{"formula": "amorphous InGaZnO_x (In/Ga/Zn molar ratio 1/3/6)", "case": "O atom (bonded to 3 Zn; 3.77 Å from the defect) at an O vacancy (charge 0; the missing O was bonded to 1 Ga and 3 Zn; nearest metals Ga at 1.6 Å, Zn at 1.6 Å, Zn at 2.1 Å, Zn at 2.4 Å and Ga at 3.4 Å)", "xc": "LAK on r²SCAN geometries", "remark": "such values missed their lab check; a learned potential made the glass", "¹⁷O quadrupolar coupling constant C_Q [MHz]": 2.12}
{"formula": "amorphous Ga-Zn oxide (Ga:Zn = 1:1)", "case": "O atom (bonded to 2 Ga and 1 Zn at 1.81 to 2.06 Å), defect-free, quenched sample 3", "xc": "LAK on r²SCAN geometries", "remark": "such values missed their lab check; a learned potential made the glass", "¹⁷O quadrupolar coupling constant C_Q [MHz]": 4.25}
{"formula": "amorphous InGaZnO_x (In/Ga/Zn molar ratio 3/1/2)", "case": "O atom (bonded to 1 In, 1 Ga and 2 Zn; 3.33 Å from the defect) at an O vacancy (charge 0; the missing O was bonded to 1 In and 2 Zn; nearest metals Zn at 1.7 Å, Zn at 1.8 Å, In at 1.8 Å, In at 3.2 Å and Ga at 3.5 Å)", "xc": "r2SCAN", "remark": "such values missed their lab check; a learned potential made the glass; the sign means little, as η is near 1", "¹⁷O quadrupolar coupling constant C_Q [MHz]": 1.47, "asymmetry parameter of the nuclear quadrupole interaction": 0.93}
{"formula": "amorphous In-Ga oxide (In:Ga = 2:1)", "case": "O atom (bonded to 4 In; 3.47 Å from the defect) at interstitial H (charge -1; as a hydroxyl; nearest metals In at 2.6 Å, In at 2.8 Å, In at 2.8 Å, In at 2.8 Å and Ga at 2.8 Å)", "xc": "r2SCAN", "remark": "such values missed their lab check; a learned potential made the glass; metals trap two of the electrons, and in HSE06 such forms are almost never as stable as charge +1; includes a lasting rearrangement of the glass", "¹⁷O quadrupolar coupling constant C_Q [MHz]": 3.81, "asymmetry parameter of the nuclear quadrupole interaction": 0.62}
{"formula": "amorphous InGaZnO4 generated with a cooling rate of 270 K/ps", "case": "O atom (bonded to 2 In and 2 Zn; 2.42 Å from the defect) at an O vacancy with one H 2.7 Å away (charge -1; as H on metal; the missing O was bonded to 1 In, 1 Ga and 1 Zn; the metals nearest to the vacant site are In at 1.3 Å, Ga at 1.6 Å, Zn at 2.7 Å, In at 3.1 Å and Ga at 3.4 Å)", "xc": "LAK on r²SCAN geometries", "remark": "such values missed their lab check; a learned potential made the glass; metals trap two of the electrons, and in HSE06 such forms are almost never as stable as charge +1", "¹⁷O quadrupolar coupling constant C_Q [MHz]": 1.79}
{"formula": "amorphous ternary oxide containing indium and zinc in a mole ratio of 1 to 3", "case": "O atom (bonded to 1 In and 3 Zn at 1.88 to 2.14 Å), defect-free, melt-quenched sample 5", "xc": "LAK on r²SCAN geometries", "remark": "such values missed their lab check; a learned potential made the glass", "¹⁷O quadrupolar coupling constant C_Q [MHz]": -2.57}
{"formula": "amorphous InGaZnO_x (In/Ga/Zn molar ratio 2/3/1)", "case": "O atom (bonded to 2 In and 1 Zn at 1.88 to 2.09 Å), defect-free, melt-quenched sample 4", "xc": "r²SCAN with semicore states", "remark": "such values missed their lab check; a learned potential made the glass", "¹⁷O quadrupolar coupling constant C_Q [MHz]": 6.00}
{"formula": "amorphous ternary oxide containing gallium and zinc in a mole ratio of 1 to 5", "case": "O atom (bonded to 1 Ga and 3 Zn; 3.80 Å from the defect) at an O vacancy (charge 0; the missing O was bonded to 1 Ga and 3 Zn; nearest metals Ga at 1.6 Å, Zn at 1.7 Å, Zn at 2.6 Å, Zn at 2.8 Å and Ga at 3.2 Å)", "xc": "r2SCAN", "remark": "such values missed their lab check; a learned potential made the glass", "¹⁷O quadrupolar coupling constant C_Q [MHz]": -2.95, "asymmetry parameter of the nuclear quadrupole interaction": 0.73}
{"formula": "amorphous ternary oxide containing indium and gallium in a mole ratio of 1 to 5", "case": "O atom (bonded to 1 In and 2 Ga; 3.24 Å from the defect) at interstitial H (charge +1; as a hydroxyl; nearest metals Ga at 2.3 Å, Ga at 2.5 Å, In at 2.8 Å, Ga at 2.8 Å and In at 3.3 Å)", "xc": "LAK on r²SCAN geometries", "remark": "such values missed their lab check; a learned potential made the glass; includes a lasting rearrangement of the glass", "¹⁷O quadrupolar coupling constant C_Q [MHz]": 2.81}
{"formula": "amorphous In-Zn oxide (In:Zn = 2:1)", "case": "O atom (bonded to 1 In and 3 Zn at 1.94 to 2.30 Å), defect-free, quenched sample 5", "xc": "r²SCAN with semicore states", "remark": "such values missed their lab check; a learned potential made the glass", "¹⁷O quadrupolar coupling constant C_Q [MHz]": -2.04}
{"formula": "amorphous In-Ga-Zn oxide (In:Ga:Zn = 5:1:6)", "case": "O atom (bonded to 1 In and 3 Zn at 1.95 to 2.35 Å), defect-free, quenched sample 7", "xc": "LAK on r²SCAN geometries", "remark": "such values missed their lab check; a learned potential made the glass", "¹⁷O quadrupolar coupling constant C_Q [MHz]": 3.52}
{"formula": "amorphous ternary oxide containing indium and gallium in a mole ratio of 1 to 2", "case": "O atom (bonded to 1 In and 2 Ga at 1.82 to 2.18 Å), defect-free, melt-quenched sample 4", "xc": "r²SCAN with semicore states", "remark": "such values missed their lab check; a learned potential made the glass", "¹⁷O quadrupolar coupling constant C_Q [MHz]": 5.31}
{"formula": "amorphous InGaZnO_x (In/Ga/Zn molar ratio 2/1/1)", "case": "O atom (bonded to 1 In and 2 Ga; 2.79 Å from the defect) at an O vacancy with one H 2.6 Å away (charge -1; as H on metal; the missing O was bonded to 1 In, 1 Ga and 2 Zn; the metals nearest to the vacant site are Ga at 1.6 Å, In at 1.7 Å, Zn at 2.2 Å, Zn at 2.3 Å and Zn at 3.6 Å)", "xc": "HSE06 on r²SCAN geometries", "remark": "such values missed their lab check; a learned potential made the glass; metals trap two of the electrons, and in HSE06 such forms are almost never as stable as charge +1", "¹⁷O quadrupolar coupling constant C_Q [MHz]": 4.07}
{"formula": "amorphous InGaZnO_x (In/Ga/Zn molar ratio 4/1/1)", "case": "O atom (bonded to 1 In and 2 Ga; to 2 In and 2 Ga without the defect; 3.04 Å from the defect) at an O vacancy holding two H (charge 0; as two H on metals; the missing O was bonded to 3 In and 1 Zn; nearest metals In at 2.2 Å, Zn at 2.2 Å, In at 2.3 Å, In at 2.5 Å and Ga at 3.2 Å)", "xc": "r2SCAN", "remark": "such values missed their lab check; a learned potential made the glass", "¹⁷O quadrupolar coupling constant C_Q [MHz]": 5.17, "asymmetry parameter of the nuclear quadrupole interaction": 0.81}
{"formula": "amorphous ternary oxide containing gallium and zinc in a mole ratio of 5 to 1", "case": "O atom (bonded to 3 Ga; 2.87 Å from the defect) at interstitial H (charge -1; as a hydroxyl; nearest metals Ga at 2.4 Å, Ga at 2.5 Å, Ga at 2.8 Å, Ga at 3.0 Å and Ga at 3.2 Å)", "xc": "LAK on r²SCAN geometries", "remark": "such values missed their lab check; a learned potential made the glass; metals trap two of the electrons; includes a lasting rearrangement of the glass", "¹⁷O quadrupolar coupling constant C_Q [MHz]": 5.36}
{"formula": "amorphous ternary oxide containing indium and zinc in a mole ratio of 1 to 2", "case": "O atom (bonded to 1 In and 2 Zn; 3.76 Å from the defect) at an O vacancy (charge 0; the missing O was bonded to 5 Zn; nearest metals Zn at 1.7 Å, Zn at 1.8 Å, Zn at 2.0 Å, Zn at 2.1 Å and Zn at 2.5 Å)", "xc": "LAK on r²SCAN geometries", "remark": "such values missed their lab check; a learned potential made the glass; it may ionize in a larger cell", "¹⁷O quadrupolar coupling constant C_Q [MHz]": 3.89}